| Crystal | Space group | Theory | Result |
|---|---|---|---|
| ordered PdSn0.5Si0.5 | P21/m | r2SCAN | real part of the dielectric constant at a wavelength of 633 nm -3.1; imaginary relative permittivity (2nk) at 633 nm 20 |
| LaB2C2 | I4/mcm | r2SCAN | C_abs/V of a small sphere in water (400–700 nm) 16 μm²/μm³; C_abs/V of a small sphere in water (700–1350 nm) 19 μm²/μm³ |
| La2Ir4AuAs3 | P-4m2 | r2SCAN | formation energy from the elements -0.73 eV atom⁻¹ |
| Na2PbMgF6 | R3 | r2SCAN shifted to the HSE06 gap | energy at which direct absorption first reaches 1 per micrometre 6.18 eV; calculated absorption onset energy minus bandgap 0.03 eV; energy at which direct absorption first reaches 10 per micrometre 6.63 eV; coefficient of direct absorption for 589 nm light 0.00 per μm; limiting efficiency of a 0.5-micrometre-thick solar cell based on the direct absorption spectrum 0.0 % |